We ran r2SCAN+rVV10 on rescaled r2SCAN geometries on N trapped at a vacancy of Hf in HfB2 (space group P6/mmm) (N next to 2 B, including the vacancy's formation, N taken from NH3 with release of H2, removed Hf referred to the pure element) (remark: not checked against measurements) and found that its heat of solution without zero-point correction is 8.38 eV and its solution energy including r2SCAN zero-point energy is 7.96 eV.
We ran non-spin-polarized r2SCAN+rVV10//rev-vdW-DF2 in VASP on the reaction AlH2(acac)* → AlH2* + acac* on Ni2Al3(10-11) (acac: acetylacetonate) (remark: the same calculation in rev-vdW-DF2 missed its lab check; these minima needn't be the lowest) and found that its forward barrier height from the neighboring reactant-side minimum to the saddle point is 0.439 eV and its reverse activation barrier from the local minimum immediately after the transition state is 0.067 eV.
When As at a substitutional site adjacent to interstitial Cl in c-Si (net spin 0 μB at charge +2 and 1 μB at charge +1) is calculated with DD-r2SCAN (remark: one charge is never the lowest (negative U); the pair isn't bound at some charges), the (+1/+2) defect level above the top of the valence band is 0.54 eV and the (+1/+2) defect level below the bottom of the conduction band is 0.60 eV.
When a La dopant on a Zr site adjacent to interstitial H in ordered Hf0.5Zr0.5O2 (space group Pc, no. 7) (polar orthorhombic phase, Hf and Zr in alternate (001) planes, charge +1, spin 1/2, about C1 symmetry, nucleus: Zr with 7 O at 2.02 to 2.27 Å, 2.12 Å from the atom with the most spin) is calculated with r2SCAN on HSE06 geometries (remark: a lower, rearranged state exists), the ⁹¹Zr quadrupole coupling constant C_Q is 36.8 MHz and the Voronoi spin population of the atom is -0.012 electrons.
We ran HSE06 ΔSCF on an Al atom (bonded to 4 O at 1.70 to 1.84 Å; 3.0 Å from the defect's centre; 1.9 Å into the amorphous Al2O3 from the interface) at an O vacancy with added S (charge +2; 0.7 Å into the amorphous InGaZnO4 from the interface) in a stack of amorphous Al2O3 on amorphous InGaZnO4 (remark: atoms' shifts narrowly missed their lab check; one small model of the interface; includes a wider rearrangement of the stack; atoms move off their sites; the frozen core made Al's shifts 12% off in test molecules) and found that its Al 2p chemical shift relative to the same atom in the absence of the defect is 0.53 eV.
We ran LAK on r2SCAN geometries on an O atom (bonded to 1 In and 3 Zn; 2.81 Å from the defect) at an O vacancy with one H 2.1 Å away (charge -1; as H on metal; the missing O was bonded to 2 Ga and 1 Zn; the metals nearest to the vacant site are Ga at 1.4 Å, Ga at 1.4 Å, Zn at 1.9 Å, Ga at 3.8 Å and In at 3.8 Å) in amorphous InGaZnO4 of low density (5.24 g/cm³) (remark: such values missed their lab check; a learned potential made the glass; metals trap two of the electrons, and in HSE06 such forms are almost never as stable as charge +1) and found that its ¹⁷O quadrupole coupling constant (C_Q) is -0.91 MHz.
When [Fe(C4H4O6)(OH)(H2O)3]⁻ dissolved in water (distorted trigonal bipyramidal, quintet, ligand bound by 1 carboxyl O, protonated at alcohol O ×2; ligand, in any protonation state: L-tartrate) is calculated with B3LYP-D4/C-PCM with no outer waters, the bond distance between the iron centre and the carboxyl O donor atom is 2.055 Å, the bond length R(Fe–OH) is 1.914 Å, the shortest Fe–O(aqua) bond length is 2.143 Å and the largest Fe–O_w bond distance is 2.261 Å.
When the reaction Ta-N + H2S → Ta-SH + H-N of one molecule with one Ta-N bond in amorphous Ta3N5 (at one 2.01 Å bond picked for a low transition state and as typical, with the attacked Ta bonded to 5 N, and the leaving N to 3 Ta at angles of 101° and 141° to the bond) is calculated with r2SCAN+rVV10 (remark: this method missed its lab check on reaction energies; a learned potential made the glass; other bonds change too; the search is unsure in glasses with a metal; the molecule falls apart with no barrier; the attacked bond doesn't fully break; includes a lasting rearrangement of the glass), the energy of reaction from the separated gas molecule and glass, negative when energetically favored is 0.05 eV.
When the reaction Rh(cyclo[CCH2CH2CHCHCH2CH2CH])(EtCp)* → Rh(EtCp)* + cyclo[CCH2CH2CHCHCH2CH2CH]* on Rh(100) is calculated with optB88-vdW//rev-vdW-DF2 (remark: this method puts whole depositions too far uphill; an adsorbate's ring lies on the surface, and has nearly left its metal), the reaction energy for separately adsorbed reactants and products is -0.15 eV.
We ran DD-RSH-CAM on interstitial P in h-BN (space group P6_3/mmc, no. 194) (remark: a lower state may be missing; this method missed its lab check) and found that its (-3/-1) defect level above the top of the valence band is 5.22 eV and its (-3/-1) defect level below the bottom of the conduction band is 1.51 eV.
We ran RPBE on diffusion of O along a Σ9 (221)[1-10] symmetrical tilt grain boundary in body-centred cubic Mo (remark: the same calculation in r2SCAN missed its lab check) and found that its interstitial O migration energy along [1-10] is 1.32 eV and its interstitial O migration energy along [11-4] is 1.75 eV.
When one H2O molecule in ZnSnO3 with an amorphous structure (at one cell's lowest site, centred 1.18 Å from the nearest atom of the undisturbed glass, closest contact H to O 1.39 Å, at rest) is calculated with r2SCAN+rVV10 (remark: a learned potential made the glass; bonds of the glass change; for the intact gas, which may also react with the glass; the energy may include a settling of the glass), the 7th highest harmonic eigenfrequency of the guest with the glass immobilised is 530 1/cm, the 8th highest harmonic eigenfrequency of the guest with the glass immobilised is 300 1/cm and the 9th highest harmonic eigenfrequency of the guest with the glass immobilised is 260 1/cm.
When migration of the F atom deeper into Ru at its (10-10) surface (1.4 F atoms/nm², from its most stable site up to 2.15 Å deep to that 2.15 to 4.3 Å deep) is calculated with rev-vdW-DF2 + harmonic transition-state theory (remark: not checked against measurements; a host atom moved far off its site), the log10 k (k in s⁻¹) at 200 °C is -13.6, the log10 k (k in s⁻¹) at 300 °C is -9.1 and the log10 k (k in s⁻¹) at 400 °C is -5.9.
When an In atom (bonded to 5 O; to 6 O without the defect; 2.38 Å from the defect) at an O vacancy holding one H (charge -1; as H on metal; the missing O was bonded to 1 In, 1 Ga and 2 Zn; nearest metals Ga at 1.8 Å, Zn at 1.8 Å, In at 2.4 Å, Zn at 2.4 Å and Ga at 2.6 Å) in amorphous indium gallium zinc oxide with an atomic ratio of In:Ga:Zn = 3:2:1 is calculated with HSE06 on r2SCAN geometries (remark: such values missed their lab check, which had only other elements; a learned potential made the glass; it may ionize in a larger cell; metals trap two of the electrons, and in HSE06 such forms are almost never as stable as charge +1), the ¹¹⁵In quadrupole coupling C_Q (eQV_zz/h) is -153 MHz.
We ran DFT-LDA on Ba-doped, O-deficient tetragonal Hf0.5Zr0.5O2 (P42/nmc) with Ba on 3.12% of cation sites and compensating vacancies on 1.56% of O sites (clamped to the polar phase's (111) plane at +1% biaxial strain, in its own lowest orientation, one quasi-random Zr16Hf15BaO63 cell) (remark: the same calculation in r2SCAN+rVV10 missed its lab check; the tetragonal cell is distorted, and is tetragonal only on average) and found that its energy above the polar Pca2_1 film is 36.3 meV per formula unit.
We ran transition-state theory on rev-vdW-DF2//r2SCAN+rVV10 on the reaction B-N-H* + AlCl3 → B-N-AlCl2* + HCl (next cycle's ligand exchange; following N-H* + BCl3 → N-BCl2* + HCl and then N-BCl2* + NH3 → N-BCl(NH2)* + HCl and then N-BCl(NH2)* + NH3 → N-B(NH2)2* + HCl; the grafted B is bonded to one NH of the surface) on β-Si3N4(0001) slab with 6.0 NH2 and 6.0 NH surface sites per nm² (1.50 nm² cell) (remark: r2SCAN+rVV10 missed its lab check on barriers; the products lie above the transition state) and found that its log10(k_f/s⁻¹) at 100 °C starting from the adsorbed pre-reaction complex is 4.6, its log10(k_f/s⁻¹) at 200 °C starting from the adsorbed pre-reaction complex is 6.4, its log10(k_f/s⁻¹) at 300 °C starting from the adsorbed pre-reaction complex is 7.5 and its log10(k_f/s⁻¹) at 400 °C starting from the adsorbed pre-reaction complex is 8.3.
We ran DFT-LDA on an antiparallel bilayer of CdI2-type ZnBr2 on GaSe sliding from AbbA BaC to AbbA CbA stacking (sites lettered from the bottom, anions in capitals, strained to a common lattice) (remark: not checked against measurements) and found that its lattice parameter a is 3.686 Å, its change in electrostatic potential difference across the slab (vacuum above minus vacuum below) is 23.7 mV, its switchable 2D polarisation (half the magnitude of the change in vertical dipole per unit area) is 0.105 pC/m, its sliding barrier out of AbbA BaC stacking is 11.81 meV per unit cell, its sliding barrier per area (out of AbbA BaC stacking) is 1.003 meV/Å² and its energy barrier for interlayer sliding away from AbbA CbA stacking is 11.70 meV per unit cell.
When Al(CH3)3 adsorbed on the PF3-precovered Al-terminated RuAl(100) surface (1.9 PF3/nm²) (1.07 nm² cell) is calculated with RPBE//rev-vdW-DF2 (remark: the same calculation in rev-vdW-DF2 missed its lab check on clean surfaces; an adsorbed state may be short-lived), the adsorption energy (negative values indicate binding) is -0.62 eV and the adsorption energy difference from the bare surface (positive if weaker) is -0.07 eV.
We ran PBEsol on HSE06 geometries on a Cd dopant on an In site adjacent to a Cd dopant on an In site in zinc-blende InP (charge -1, spin 1/2, about C2v symmetry, nucleus: P with 2 In at 2.52 Å and 2 Cd at 2.60 Å, with the most spin) (remark: probably depends on the cell's size; the isotropic part lacks core polarization; in a test radical the isotropic part was over 25% off the all-electron value) and found that its isotropic ³¹P hyperfine coupling constant is 34.6 MHz and its dipolar ³¹P hyperfine coupling T (A∥ = A_iso + 2T) is 62.7 MHz.
When a Ga dopant on an In site adjacent to a Si dopant on an In site in bixbyite In2O3 (space group Ia-3, no. 206) (charge +1, C1 symmetry) is calculated with r²SCAN, the interatomic distance d_Si–O from the defect Si, averaged over 4 adjacent O atoms is 1.690 Å and the net μ_spin is 0 Bohr magnetons.
We ran r2SCAN+rVV10 with HSE06 band edges on F on Te's site in 2H-MoTe2 (space group P63/mmc) (remark: this method missed its lab check) and found that its (0/+1) defect level above the top of the valence band is 0.79 eV and its (0/+1) defect level below the bottom of the conduction band is 0.40 eV.
When an Er dopant on a Hf site in monoclinic HfO2 (space group P2_1/c, no. 14) (charge -1, no free-carrier scattering, 1e20 defects/cm³) is calculated with PBEsol (partly with r2SCAN force constants) + T-matrix and Boltzmann transport (remark: the same calculation in r2SCAN missed its lab check on dopants that give free carriers; the host's anharmonic force constants fit less well than usual), the average phonon-defect scattering rate at 1.5 THz due to the mass difference only is 0.0055 ns⁻¹, the average phonon-defect scattering rate at 2 THz due to the mass difference only is 0.021 ns⁻¹, the average phonon-defect scattering rate at 3 THz due to the mass difference only is 0.18 ns⁻¹, the average phonon-defect scattering rate at 4 THz due to the mass difference only is 0.59 ns⁻¹, the average phonon-defect scattering rate at 6 THz due to the mass difference only is 0.81 ns⁻¹ and the average phonon-defect scattering rate at 8 THz due to the mass difference only is 0.23 ns⁻¹.
When rock salt AlN with Zn on 25% of the cation sites and Ge on 25% of the cation sites (stress-free, one quasi-random Al24Zn12Ge12N48 cell) is calculated with r2SCAN+rVV10, the mean q_B(Al) is 2.53 e, the mean q_B(Ge) is 2.15 e, the mean q_B(Zn) is 1.22 e and the mean q_B(N) is -2.11 e.
We ran HSE on dangling bond on a silicon atom with two nitrogen and one oxygen nearest neighbors, in the vicinity of the Si4O5N2/Si(001) interface (1.9 Å into the amorphous Si4O5N2 from interface 1, total charge 0, reaction: Si• + HF → Si-F + H) (remark: one path at one site in one model; the bonds that change differ from those named; may include a change elsewhere in the stack; not checked against measurements) and found that its reaction energy referenced to isolated reactants, with the products fully separated is -0.73 eV.